Simulation summary

At the r²SCAN+rVV10 level, a free-standing (100) slab of tetragonal (P42/nmc) ZrO2 with 8 cation layers (3 adsorbed HCl per face per 37 Å² surface unit cell, indices based on a 3.6 × 3.6 × 5.2 Å unit cell) (remark: not checked against measurements; some molecules are loosely bound and turn easily; sensitive to the arrangement of H) shows an absolute vacuum-level difference between the two surfaces of 0.00 eV. At the LDA on r²SCAN+rVV10 geometries level, a freestanding (110)-oriented Hf0.5Zr0.5O2 thin film 8 cation layers thick, cut from the ferroelectric orthorhombic Pca2_1 phase (Ps along c, interleaved Hf and Zr atomic layers, double-sided HF adsorption, 1 per side per 37 Å² cell) (remark: not checked against measurements; sensitive to the arrangement of H) shows an absolute vacuum-level difference between the two surfaces of 0.01 eV.